DFT results

[r2SCAN meta-GGA] CoPd (C2/m, No. 12), (100)-plane biaxial strain: +1%: average volume per atom = 13.3 A^3/atom
[r2SCAN meta-GGA] FPSnZn (P4/mmm, No. 123) (remark: doubtful): average Fermi velocity = 8.319 10⁵ m/s